{"formula": "corundum (alumina)", "case": "C_Al-Si_Al complex", "xc": "r2SCAN meta-GGA", "E_bind for (C_Al-Si_Al)^{•••} formed from C_Al^{••} + Si_Al^{•} (> 0 is attractive) [eV]": -0.13, "E_bind for (C_Al-Si_Al)^{••} formed from C_Al^{•} + Si_Al^{•} (> 0 is attractive) [eV]": 0.41, "E_bind for (C_Al-Si_Al)^{•} formed from C_Al^{×} + Si_Al^{•} (> 0 is attractive) [eV]": 0.74, "E_bind for (C_Al-Si_Al)^{×} formed from C_Al′ + Si_Al^{•} (> 0 is attractive) [eV]": 1.08}
{"formula": "CdTeAt", "sg": "C2/m", "xc": "HSE06 hybrid DFT", "computed single-layer band gap [eV]": 2.21}